First-principles data

the aqueous half-reaction [Cu(C6H4O2)(H2O)2] + e⁻ ⇌ [Cu(C6H5O2)(OH)]⁻ + H2O, ligand, in any protonation state: catecholate | r²SCAN-D4/SMD//B3LYP-D4 with 12 explicit outer waters (remark: the method's mean absolute error on like measurements is 0.30 V; a ligand is largely a radical, so the oxidation state is only formal) | standard reduction potential vs. SHE -0.42 V
aqueous half-reaction [WO(OH)4(H2O)]⁻ + H⁺ + e⁻ ⇌ [W(OH)5(H2O)]⁻ | ωB97M-V/C-PCM//B3LYP-D4 with no outer waters (remark: the same calculation in ωB97M-V/SMD missed its lab check) | standard reduction potential vs. SHE -1.25 V
aqueous half-reaction [VOF2(OH)(H2O)2] + e⁻ ⇌ [VOF2(OH)(H2O)]⁻ + H2O | PBE0-D3(BJ)/SMD//B3LYP-D4 with 12 explicit outer waters (remark: the method's mean absolute error on like measurements is 0.19 V; a species may have a lower form) | standard reduction potential vs. SHE 1.13 V
aqueous half-reaction [Ru(C2H7NO)(H2O)4]³⁺ + e⁻ ⇌ [Ru(C2H7NO)(H2O)4]²⁺, ligand, in any protonation state: ethanolamine | PBE0-D3(BJ)/SMD//B3LYP-D4 with 12 explicit outer waters (remark: the method's mean absolute error on like measurements is 0.19 V) | standard reduction potential vs. SHE 0.06 V
redox pair [CoF2(H2O)4]⁺/[CoF2(H2O)4]⁰ (aqueous, n = 1) | PBE0-D3(BJ)/SMD//B3LYP-D4 with 12 explicit outer waters (remark: the method's mean absolute error on like measurements is 0.19 V) | standard reduction potential vs. SHE 1.91 V
aqueous half-reaction [CrO2F4]²⁻ + 3 H⁺ + 3 e⁻ ⇌ [CrF4(OH)(H2O)]²⁻ | r²SCAN-D4/SMD//B3LYP-D4 with no outer waters (remark: the same calculation in ωB97M-V/SMD missed its lab check; the method's mean absolute error on like measurements is 0.26 V) | standard reduction potential vs. SHE 1.14 V
electrochemical reduction of [SbCl(OH)5]⁻(aq) to [SbCl(OH)3]⁻(aq) + 2 H2O by 2 e⁻ and 2 H⁺ | LC-ωPBE-D3(BJ)/SMD//B3LYP-D4 with no outer waters (remark: the same calculation in ωB97M-V/SMD missed its lab check; the method's mean absolute error on like measurements is 0.44 V) | standard reduction potential vs. SHE 0.56 V
aqueous half-reaction [Co(C5H7O2)(H2O)4]²⁺ + e⁻ ⇌ [Co(C5H7O2)(H2O)4]⁺, ligand, in any protonation state: acetylacetonate | ωB97M-V/SMD//B3LYP-D4 with 12 explicit outer waters (remark: the method's mean absolute error on like measurements is 0.19 V; a ligand is largely a radical, so the oxidation state is only formal) | standard reduction potential vs. SHE 1.41 V
redox pair [Mn(HO2)2(H2O)4]⁺/[Mn(HO2)2(H2O)4]⁰ (aqueous, n = 1), ligand, in any protonation state: peroxide | PBE0-D3(BJ)/SMD//B3LYP-D4 with 12 explicit outer waters (remark: the method's mean absolute error on like measurements is 0.19 V) | standard reduction potential vs. SHE 0.44 V
aqueous half-reaction [RuO4] + e⁻ ⇌ [RuO4]⁻ | LC-ωPBE-D3(BJ)/SMD//B3LYP-D4 with no outer waters and a literature proton hydration energy (remark: the same calculation in ωB97M-V/SMD missed its lab check; the method's mean absolute error on like measurements is 0.44 V) | standard reduction potential vs. SHE 1.36 V
the aqueous half-reaction [Cu(C2H4N4)(H2O)5]²⁺ + e⁻ ⇌ [Cu(C2H4N4)(H2O)2]⁺ + 3 H2O, ligand, in any protonation state: 3-amino-1,2,4-triazole | PBE0-D3(BJ)/SMD//B3LYP-D4 with 12 explicit outer waters (remark: the method's mean absolute error on like measurements is 0.19 V; a structure keeps a stray imaginary mode) | standard reduction potential vs. SHE 0.36 V
aqueous half-reaction [CeCl2(H2O)6]²⁺ + H2O + e⁻ ⇌ [CeCl2(H2O)7]⁺ | ωB97M-V/C-PCM//B3LYP-D4 with no outer waters and a literature proton hydration energy (remark: the same calculation in ωB97M-V/SMD missed its lab check) | standard reduction potential vs. SHE 2.83 V
aqueous half-reaction [MoO2F3(OH)]²⁻ + H⁺ + e⁻ ⇌ [MoOF3(OH)2]²⁻ | r²SCAN-D4/SMD//B3LYP-D4 with 12 explicit outer waters (remark: the method's mean absolute error on like measurements is 0.30 V) | standard reduction potential vs. SHE -0.14 V
aqueous half-reaction [WO2(OH)2(H2O)2] + H⁺ + e⁻ ⇌ [WO(OH)3(H2O)2] | PBE0-D3(BJ)/SMD//B3LYP-D4 with no outer waters (remark: the same calculation in ωB97M-V/SMD missed its lab check; the method's mean absolute error on like measurements is 0.38 V) | standard reduction potential vs. SHE -0.60 V
one-electron reduction of [Ni(OH)2(H2O)4]⁺ to [Ni(OH)(H2O)5]⁺ with uptake of one H⁺ in water | ωB97M-V/SMD//B3LYP-D4 with 12 explicit outer waters (remark: the method's mean absolute error on like measurements is 0.19 V) | standard reduction potential vs. SHE 2.50 V
aqueous half-reaction [Pd(OH)2(H2O)4]²⁺ + 2 e⁻ ⇌ [Pd(OH)2(H2O)2] + 2 H2O | r²SCAN-D4/SMD//B3LYP-D4 with 12 explicit outer waters (remark: the method's mean absolute error on like measurements is 0.30 V; a structure keeps a stray imaginary mode) | standard reduction potential vs. SHE 1.06 V
aqueous half-reaction [MoO2Cl2(OH)(H2O)]⁻ + e⁻ ⇌ [MoO2Cl2(OH)]²⁻ + H2O | ωB97M-V/SMD//B3LYP-D4 with 12 explicit outer waters (remark: the method's mean absolute error on like measurements is 0.19 V) | standard reduction potential vs. SHE 0.00 V
aqueous half-reaction [Pt(OH)6]²⁻ + 2 H⁺ + 2 e⁻ ⇌ [Pt(OH)4]²⁻ + 2 H2O | PBE0-D3(BJ)/SMD//B3LYP-D4 with no outer waters (remark: the same calculation in ωB97M-V/SMD missed its lab check; the method's mean absolute error on like measurements is 0.38 V) | standard reduction potential vs. SHE 0.80 V
aqueous half-reaction [MoO3(OH)]⁻ + 2 H2O + e⁻ ⇌ [MoO(OH)5]²⁻ | ωB97M-V/SMD//B3LYP-D4 with no outer waters and a literature proton hydration energy (remark: this method missed its lab check; the method's mean absolute error on like measurements is 0.49 V) | standard reduction potential vs. SHE -1.35 V
aqueous half-reaction [Co(OH)3(H2O)3] + e⁻ ⇌ [Co(OH)3(H2O)2]⁻ + H2O | r²SCAN-D4/SMD//B3LYP-D4 with 12 explicit outer waters (remark: the method's mean absolute error on like measurements is 0.30 V) | standard reduction potential vs. SHE 0.29 V
aqueous half-reaction [CuF3(H2O)]⁻ + e⁻ ⇌ [CuF3]²⁻ + H2O | PBE0-D3(BJ)/SMD//B3LYP-D4 with no outer waters and a literature proton hydration energy (remark: the same calculation in ωB97M-V/SMD missed its lab check; the method's mean absolute error on like measurements is 0.38 V) | standard reduction potential vs. SHE -0.64 V
aqueous half-reaction [RuO2(OH)(H2O)2]⁺ + H2O + 2 H⁺ + 2 e⁻ ⇌ [Ru(OH)3(H2O)3]⁺ | r²SCAN-D4/SMD//B3LYP-D4 with 12 explicit outer waters (remark: the method's mean absolute error on like measurements is 0.30 V; a closed shell was kept, though an open one is lower) | standard reduction potential vs. SHE 0.96 V
aqueous half-reaction [MoCl(OH)3(H2O)2] + e⁻ ⇌ [MoCl(OH)3(H2O)2]⁻ | ωB97M-V/SMD//B3LYP-D4 with no outer waters and a literature proton hydration energy (remark: this method missed its lab check; the method's mean absolute error on like measurements is 0.49 V; a structure keeps a stray imaginary mode) | standard reduction potential vs. SHE -0.74 V
aqueous half-reaction [Fe(OH)4]⁻ + e⁻ ⇌ [Fe(OH)4]²⁻ | r²SCAN-D4/SMD//B3LYP-D4 with no outer waters and a literature proton hydration energy (remark: the same calculation in ωB97M-V/SMD missed its lab check; the method's mean absolute error on like measurements is 0.26 V) | standard reduction potential vs. SHE -1.65 V
the aqueous half-reaction [Sb(OH)4(H2O)2]⁺ + 2 H⁺ + 2 e⁻ ⇌ [Sb(OH)2(H2O)2]⁺ + 2 H2O | DLPNO-CCSD(T)/CBS//B3LYP-D4 plus ωB97M-V/SMD solvation with no outer waters (remark: the same calculation in ωB97M-V/SMD missed its lab check; the method's mean absolute error on like measurements is 0.29 V) | standard reduction potential vs. SHE 0.82 V
the aqueous half-reaction [TiO(H2O)5]²⁺ + H⁺ + e⁻ ⇌ [Ti(OH)(H2O)5]²⁺ | r²SCAN-D4/SMD//B3LYP-D4 with no outer waters (remark: the same calculation in ωB97M-V/SMD missed its lab check; the method's mean absolute error on like measurements is 0.26 V) | standard reduction potential vs. SHE -0.17 V
the aqueous half-reaction [AuCl(OH)(H2O)2]⁺ + 2 e⁻ ⇌ [AuCl(OH)]⁻ + 2 H2O | ωB97M-V/SMD//B3LYP-D4 with no outer waters and a literature proton hydration energy (remark: this method missed its lab check; the method's mean absolute error on like measurements is 0.49 V) | standard reduction potential vs. SHE 1.53 V
aqueous half-reaction [Cu(C6H4NO2)(H2O)4]⁺ + e⁻ ⇌ [Cu(C6H4NO2)(H2O)] + 3 H2O, ligand, in any protonation state: picolinate | PBE0-D3(BJ)/SMD//B3LYP-D4 with no outer waters and a literature proton hydration energy (remark: the same calculation in ωB97M-V/SMD missed its lab check; the method's mean absolute error on like measurements is 0.38 V; a structure keeps a stray imaginary mode) | standard reduction potential vs. SHE 0.23 V
aqueous half-reaction [Cr(OH)3(H2O)3] + H⁺ + e⁻ ⇌ [Cr(OH)2(H2O)3] + H2O | ωB97M-V/SMD//B3LYP-D4 with no outer waters (remark: this method missed its lab check; the method's mean absolute error on like measurements is 0.49 V) | standard reduction potential vs. SHE -0.32 V
aqueous half-reaction [VO(H2O)5]²⁺ + e⁻ ⇌ [V(OH)2(H2O)4]⁺ | r²SCAN-D4/SMD//B3LYP-D4 with no outer waters and a literature proton hydration energy (remark: the same calculation in ωB97M-V/SMD missed its lab check; the method's mean absolute error on like measurements is 0.26 V) | standard reduction potential vs. SHE 0.15 V
the aqueous half-reaction [Cu(C3H4N2)(H2O)5]²⁺ + e⁻ ⇌ [Cu(C3H4N2)(H2O)3]⁺ + 2 H2O, ligand, in any protonation state: pyrazole | PBE0-D3(BJ)/SMD//B3LYP-D4 with 12 explicit outer waters (remark: the method's mean absolute error on like measurements is 0.19 V) | standard reduction potential vs. SHE 0.58 V
aqueous half-reaction [Cu(OH)2(H2O)3] + e⁻ ⇌ [Cu(OH)2]⁻ + 3 H2O | ωB97M-V/SMD//B3LYP-D4 with no outer waters and a literature proton hydration energy (remark: this method missed its lab check; the method's mean absolute error on like measurements is 0.49 V) | standard reduction potential vs. SHE 0.51 V